Computed values

Calculations on As_{S} (next to 1 Mg and 3 Mn) in CrMg2Mn3S8 (space group #166) (substituted fraction x = 1/16) with PBEsol+DMFT yield a max. long-lived d moment (PM state) of 4.013 μ_B and a maximum instantaneous local moment of a d shell of 4.126 μ_B. With PBEsol+DMFT, we obtain for neutral Ti_{Ru} in Al2RuTi (space group #216) (32 atoms per supercell) a max. long-lived d moment (PM state) of 0.922 μ_B and a maximum instantaneous local moment of a d shell of 1.826 μ_B.